formula & system & method & remark & initial-state O 1s binding energy relative to the average for oxygen in the defect-free film [eV] & initial-state O 1s core-level shift (CLS) from the same atom's binding energy in the pristine structure [eV] \\
\hline
underdense amorphous InGaZnO$_{4}$ of density 5.53 g/cm³ & O atom (bonded to 2 Ga and 1 Zn; 2.72 Å from the defect) at interstitial H (charge -1; as H on metal; nearest metals Zn at 1.6 Å, Zn at 2.0 Å, Zn at 2.6 Å, Ga at 3.1 Å and Ga at 3.2 Å) & r²SCAN & not checked against measurements; a learned potential made the glass; usually not the lowest form at this charge; without the cell's charged background, about 0.2 eV higher per unit of positive charge; with the core hole its sign may differ & -0.51 & -0.02 \\